orthorhombic Ti-Ru-Ir-Al compound TiRu2IrAl2 in Cmmm, No. 65
functional: PBEsol
density of states within about 0.2 eV of the Fermi level: 0.403 states/eV per atom
shear modulus (Hill average): 122.0 GPa
Young's modulus (Hill average): 312.0 GPa
Poisson's ratio (Hill average): 0.278
longitudinal speed of sound in a polycrystal: 6.266 km/s
transverse speed of sound in a polycrystal: 3.473 km/s